Computed values

[r2SCAN] orthorhombic TaPd2 [Immm, orthorhombic], ε_[001] = -2.25%, uniaxial: density of states within about 0.2 eV of the Fermi energy = 0.562 states/eV per atom, average band velocity magnitude at EF = 5.469 10⁵ m/s, E_strained − E_unstrained = 6.325 meV atom⁻¹, tension-positive uniaxial stress = -6.050 GPa
[PBEsol] AlIn3P2Sb2 [Cm]: V/N = 28.1 Å³ per atom
[OFR2] hexagonal WPt5 [P-62m, hexagonal], at p = 4.5 GPa: density of states within about 0.2 eV of the Fermi energy = 1.059 states/eV per atom
[PET-OMat-S (machine-learned potential)] monoclinic ordered Ba0.25Sr0.75C2 [C2, monoclinic]: arithmetic mean of the Voigt and Reuss shear moduli = 13.73 GPa, E_VRH = 37.34 GPa, highest phonon frequency at q = 0 for the cell used in the calculation = 1870 cm⁻¹, energy of mixing ΔE_mix (reference states: BaC2 and SrC2, both in space group C2/c) = 5.126 meV atom⁻¹, ν (Hill average) = 0.360, isotropic aggregate VP = 4.339 km s⁻¹
[r2SCAN+SOC] triclinic Y3Zr3Sb2As4 [P-1, triclinic] (remark: doubtful: it includes the strain energy of another functional's geometry): energy of mixing ΔE_mix (reference states: YZrSb2 and YZrAs2, both in space group R-3m) = 27.13 meV atom⁻¹
[r2SCAN+SOC] Ba3SrZn2Bi2Sb2 [Pm]: V/N = 36.3 Å³ per atom
[MACE-MPA-0 (machine-learned potential)] monoclinic ordered Mg0.5Hg0.5S [C2/m, monoclinic]: incompressibility = 34 GPa
[r2SCAN] AgBiOTe [P4/nmm], +2.25% shear strain between [001] and [110] (remark: doubtful: the cell may not be fully relaxed): lowest zone-center optical phonon frequency (negative if imaginary) = 17.48 cm⁻¹